First-principles data

vdW-DF-C09 gives the (101) calcium tungstate surface (#88) (t_film = 14.2 Å) a valence band maximum below the vacuum level of 5.98 eV. r²SCAN+D3(BJ)-ATM predicts that the (010) Na₂PtS₂ surface (#71) (t_film = 16.5 Å) has a valence band maximum below the vacuum level of 4.93 eV. sX-LDA gives the (001) surface of BiBO3 (P21/c) (7.9 Å film) a valence band maximum below the vacuum level of 6.87 eV. HSE predicts that a (001)-cut slab of Mg₂ZnO₃ (approximately 13 Å thick, {100} in cubic notation) has a valence band maximum below the vacuum level of 5.77 eV. DFT-LDA gives the (112̄0) V₂SiN₂S₂ surface (#187) (t_film = 6.0 Å) a valence band maximum below the vacuum level of 5.70 eV. r²SCAN+D3(BJ) gives a free-standing 2D crystal of Sn₂SSe₃ (#8) (1L) (remark: doubtful) a valence band maximum below the vacuum level of 6.34 eV. DFT-LDA predicts that the (100) Sr₂Ca₂SbBiO surface (#107) (t_film = 9.5 Å) has a valence band maximum below the vacuum level of 2.41 eV. HISS+SOC gives the (112̄0) K₅AuP₂ surface (#166) (t_film = 11.1 Å) a valence band maximum below the vacuum level of 2.44 eV. SCAN+rVV10 predicts that the (010) magnesium telluride surface (#59) (t_film = 7.0 Å) has a valence band maximum below the vacuum level of 5.81 eV. HSE predicts that the (010) surface of SnGe5 (P21/m) (6.2 Å film, hydrogen-capped) has a valence band maximum below the vacuum level of 4.89 eV. GGA-PBEsol predicts that the (010) AuTe₂Cl surface (#8) (t_film = 4.0 Å) has a valence band maximum below the vacuum level of 5.41 eV. HSE predicts that a free-standing 2D crystal of SrPb₂O₂Cl₂ (#12) (1L) has a valence band maximum below the vacuum level of 6.79 eV. HSE gives the (110) surface of Cu2SnSSe2 (Cmc21) (17.6 Å film) a valence band maximum below the vacuum level of 5.69 eV. r²SCAN+SOC gives Cl substituting for F in a sheet of ZrP2O6F2 (1 in 6) (remark: doubtful) a valence band maximum below the vacuum level of 8.13 eV. DFT-LDA gives the (112̄0) lanthanum fluoride selenide surface (#194) (t_film = 6.3 Å) a valence band maximum below the vacuum level of 4.85 eV. r²SCAN predicts that the (010) surface of CdZn2STe2 (Imm2) (12.8 Å film) has a valence band maximum below the vacuum level of 5.33 eV.